Calculated properties

Calculations on a Sr-for-Ga substitution (Sr$_\text{Ga}$) in rhombohedral ZnInGaO$_{4}$ (R3m, No. 160) with HSE06 hybrid DFT (remark: a charge may not be stable; the carriers may be the host's own; the host's gap may be too narrow; not checked against measurements) yield a (+/0) defect level above the top of the valence band of 0.54 eV and a donor ionization energy (+/0) of 2.52 eV.
Calculations on a Zn atom (bonded to 4 O; to 5 O without the defect; 3.91 Å from the defect) at two interstitial H from a split H2 (charge 0; as one H on metal and a hydroxyl; the metals nearest to either H are Zn at 1.7 Å, Zn at 1.8 Å, Ga at 2.3 Å, Zn at 2.5 Å and In at 2.7 Å) in a-InGaZnO (In:Ga:Zn = 1:3:6) with r2SCAN meta-GGA (remark: not checked against measurements; a learned potential made the glass; with the core hole its sign may differ) yield an initial-state zinc 1s core-electron binding energy minus its mean value in the film without defects of 0.07 eV and an initial-state Zn 1s core-level binding energy shift relative to the same atom in the defect-free structure of 0.17 eV.
Calculations on a free-standing 0.87 nm thick (111) film of TiSi2 (Fddd) (with a the shortest axis and c the longest, 14 atomic layers, both faces Si-terminated and cut 0.28 Å above the next Si layer, with 4.4 N atoms/nm² adsorbed in an ordered layer on the top face) with r2SCAN meta-GGA yield a perpendicular offset Δz of N above the highest-lying atom of the film of -0.12 Å, a shortest N(ads)–Si interatomic distance of 1.72 Å and a shortest N(ads)–Ti interatomic distance of 2.01 Å.
Calculations on a C atom (bonded to 3 C and Ru) of intact adsorbed (2,4-dimethylpentadienyl)(ethylcyclopentadienyl)ruthenium on bare W(110) (coverage 0.88 per nm²) with r²SCAN+rVV10 (remark: partly dissociated, with a bond stretched by over 18%) yield a lower end of the C–C bond-length range of 1.41 Å, a maximum bond distance r$_{max}$(C–C) of 1.50 Å, a C-Ru bond distance of 2.55 Å and a vertical distance above the highest heavy atom of the adsorbate-free surface of 4.4 Å.
Calculations on a surface Zn atom (bonded to 5 O, and to Cl of the adsorbate; 1.0 Å below the adsorbate-free surface's top heavy atom) beside intact adsorbed BCl3 on hydroxylated w-ZnO(0001) with a bridging OH coverage of 5.6 nm⁻² (at a coverage of 0.92/nm²) with r²SCAN on r²SCAN+rVV10 geometries (remark: the slab has an unscreened polarization field; at best metastable, as a reacted form is lower; a bond of the surface opens) yield an initial-state Bader charge of Zn (no core hole) of 1.35 e and a Zn Bader charge (core-hole state, incl. hole charge) of 1.93 e.
With r²SCAN + one-dimensional multiphonon theory with HSE06 coupling, we obtain for a vacancy of O in α-quartz GeO2 (P3121) (net spin 1 μB at charge +1 and 0 μB at charge 0, in a metastable form at charge +1) (remark: one charge is never the lowest (negative U); other routes probably dominate; such values missed their lab check badly, and real capture can be far faster) a σ$_{n}$(T = 300 K) for direct multiphonon capture of an electron at a defect of charge +1 of 1.1e-19 cm².
With r2SCAN meta-GGA, we obtain for the oxygen vacancy with an added fluorine atom near the interface of Al$_{2}$O$_{3}$ deposited on GaN(0001) (a-Al$_{2}$O$_{3}$/GaN(0001) Ga-face, interface 1, 4.8 Å into the a-Al$_{2}$O$_{3}$) (remark: one site in one model; not checked against measurements) an E$_{B}$ for F relative to F_i 5.2 Å into a-Al$_{2}$O$_{3}$ (E$_{F}$ at GaN CBM, E$_{B}$ > 0 bound) of 0.90 eV.
Calculations on the transition state of the gas-phase ligand exchange Ru(CH3)Cp(CO)2 + AlCl3 → Ru(CH3)Cl(CO)2 + AlCpCl2 (singlet PES, step 1/2) with ωB97X-D3(BJ) yield a r_Ru–C (bond cleaved in the reaction) of 2.35 Å, a Ru-C Mayer bond order (bond broken by the reaction) of 1.07, a r_Al–Cl (bond cleaved in the reaction) of 2.13 Å, an Al-Cl Mayer bond order (bond broken by the reaction) of 0.99, a Ru-Cl internuclear distance for the bond formed in going from reactants to products of 3.00 Å and a MBO(Ru–Cl) for the bond formed during the reaction of 0.18.
With RPBE//rev-vdW-DF2, we obtain for the decomposition of CO* into C* and O* over Ir(111) with a pre-existing adlayer of 3.9 CO/nm² (surface cell area 1.03 nm²) an E$_{TS}$ − E$_{IS}$, with the adsorbed reactant as initial state of 3.49 eV, an E$_{a}$,rev (from separately adsorbed products) of 1.90 eV, a transition-state energy relative to the gas-phase reactant of 2.07 eV and an E$_{TS}$(covered) − E$_{TS}$(clean), both relative to the gas phase of 0.38 eV.
Calculations on the F-43m AlAs host with selenium incorporated at 1.56% of the arsenic lattice positions (3.4×10²⁰ cm⁻³) (periodic neutral impurities, r2SCAN lattice of the undoped host, spin-orbit coupling neglected) with LAK on r²SCAN geometries (remark: not checked against measurements) yield a computed bandgap of the undoped material of 2.168 eV.
Calculations on AlN (wurtzite), Ca content 8.33% and Ti content 8.33% of cation sites ((0001) film, -3% biaxial strain, one Al$_{40}$Ca$_{4}$Ti$_{4}$N$_{48}$ SQS, lowest-barrier unconstrained switching path found, 48 f.u.) with r2SCAN meta-GGA (remark: not checked against measurements) yield a polarization reversal barrier of 85.0 meV per formula unit.
Calculations on an ordered monolayer of the alkyne C12H5F17 (R-C≡CH → RCC* + ½ H2, R = 1H,1H,2H,2H-perfluorodecyl) on bare (111)-oriented nickel surface (3.21 molecules per square nanometre, with 1 in the computational cell) with r²SCAN+rVV10 on rev-vdW-DF2 geometries (remark: not checked against measurements) yield a monolayer formation energy per molecule from the uncoated substrate and the vapor (negative values favorable) of -2.99 eV and a Φ$_{bare}$ of 5.02 eV.
Calculations on the Mn atom at the coherent Ir/Ru interface with Ir(111) ∥ Ru(0001) (solute coverage 1 atom per 0.77 nm², 1:1 coincidence cell, 0° rotation, Ru strained 0.5% and 0.5%) with RPBE (remark: the same calculation in r2SCAN missed its lab check; an idealized interface, with no sites tried inside the Ru; the conductor would break within itself first) yield a solute-induced change in the work of separation per solute atom in the Rice-Wang model, solute on the Ru side after fracture (negative = embrittling) of 0.92 eV.
Calculations on Be migration by the vacancy mechanism in Ti3SiC2 (P63/mmc) (on Si's site, paired with a vacancy of Si) with RPBE on r²SCAN geometries (remark: the same calculation in r2SCAN missed its lab check) yield a diffusion activation energy at constant vacancy concentration of 0.77 eV.
With rev-vdW-DF2, we obtain for a 5-atom Mg cluster on the hydroxylated m-HfO$_{2}$ (-111) surface, with terminal and bridging OH coverages of 2.3 and 2.3 nm⁻² (putative global minimum, unreacted with the surface) (remark: the same calculation in r2SCAN+rVV10 missed its lab check; may include a change of the surface itself) an energy to remove one atom from the cluster as an isolated adatom of 0.12 eV.
With harmonic transition-state theory on RPBE//rev-vdW-DF2, we obtain for the surface reaction HCOOH(ads) → HCO(ads) + OH(ads) on (CH$_{3}$)$_{3}$CN-covered Mo(321) (3.0 (CH$_{3}$)$_{3}$CN per nm²) (surface cell area 1.67 nm²) (remark: the layer has a lower arrangement that the search missed; counts from the reactant's rearranged layer; the top may be too high, as its layer is in a higher form than the reactant's; the search may have missed a lower arrangement of the layer; any barrier to entering the layer is left out) a log10 of the reactive sticking coefficient at 300 °C, neglecting site blocking by the layer of -7.9.
With r2SCAN meta-GGA, we obtain for B on Si's site next to a vacancy of N in beta-Si3N4 (P63/m) (on the N site with 3 Si neighbours at a mean 1.73 Å, net spin 0 μB at charge +2 and 1 μB at charge +1) (remark: one charge is never the lowest (negative U)) an offset ΔQ of the potential energy curve minima for charge states +2 and +1 of 4.09 amu^½ Å and a largest single-atom relaxation between charge states +2 and +1 of 0.52 Å.
With r²SCAN+rVV10, we obtain for a C atom (in C5H5Mg; bonded to H, 2 C and Mg; one of 5 alike) of the adsorbed product of the step O-H* + MgCp2 → O-Mg(C5H5)* + CpH on Ge(100)-(2×1), with one OH and one H on each dimer, and every OH on the same side of the row (coverage 0.78 per nm²) (remark: the product may have lower forms) a C-H bond distance of 1.08 Å, a bonded C–C distance of 1.42 Å, a C-Mg bond distance of 2.35 Å and a vertical distance above the highest heavy atom of the adsorbate-free surface of 1.8 Å.
With RPBE//rev-vdW-DF2, we obtain for CH$_{3}$_ad on the RhAl(110) facet terminated by both Al and Rh in the presence of 9.9 preadsorbed aluminum atoms per nm² (surface cell area 1.01 nm²) (remark: the same calculation in rev-vdW-DF2 missed its lab check on clean surfaces) an adsorption energy E$_{ads}$ (negative = bound) of -2.46 eV and an adsorption energy penalty vs. the clean surface (positive = weaker binding) of -1.10 eV.
With harmonic transition-state theory on r²SCAN+rVV10//rev-vdW-DF2, we obtain for the reaction Hf(CH3NCH2)(N(CH3)2)2(Cp)* → Hf(N(CH3)2)2(Cp)* + CH3NCH2* on Hf/N-terminated HfN(100) (remark: the same calculation in rev-vdW-DF2 missed its lab check on barriers; only an estimate, as no saddle converged) a log10 of the rate constant of the forward reaction in s⁻¹ at 200 °C of 1.3, a log10 of the rate constant of the forward reaction in s⁻¹ at 300 °C of 3.1, a log10 of the rate constant of the forward reaction in s⁻¹ at 400 °C of 4.4 and a log10(k$_{rev}$/s⁻¹) at 300 °C, per site at unit coverages of 2.5.
Calculations on the Pt interstitial (Pt$_\text{i}$) in ordered Hf$_{0.5}$Zr$_{0.5}$O$_{2}$ (P2$_{1}$, No. 4) (ordered alloy) with DD-RSH-CAM yield a shortest Pt–O separation, defect charge +4 of 1.96 Å, a shortest Pt–O separation, defect charge +2 of 1.95 Å and a shortest Pt–O separation, defect charge 0 of 2.01 Å.
Calculations on the removal of one surface atom as SiBr3(g) on Si(100) slab with HBr uptake of 6.8 molecules per square nanometre, built from the bare p(2×2) surface with buckled dimers (1.18 nm² surface cell) with r²SCAN+rVV10 (remark: not checked against measurements; a rebuilt layer, which a real surface needn't reach; an upper bound) yield a removal energy at the easiest site found, with any ligands taken from the surface of 3.00 eV.
With HSE06-D3(BJ)//r²SCAN+rVV10, we obtain for the etch step *GaBr2 + HBr(g) → *GaBr2-Br + H (on 1 O) (HBr splitting its H-Br bond; once the site has reacted with 2 HBr) on β-Ga$_{2}$O$_{3}$(010) surface without terminating groups (1.37 nm² surface cell) (remark: the surface is metastable, as it has a lower form) a computed band gap of the thin slab before the reaction step, including surface states of 3.08 eV, a HOMO level of the slab before the etch step (E$_{vac}$ = 0) of -7.26 eV and an energy of the lowest unoccupied state of the initial slab, referenced to vacuum of -4.18 eV.
Calculations on vacancy-mediated Sc diffusion on the Y sublattice in cubic Y$_{2}$O$_{3}$ (Ia-3, No. 206) (path: the lowest for long-range travel, charge -3) with HSE06 hybrid DFT (remark: not checked against measurements) yield an E$_{mig}$ of 2.67 eV.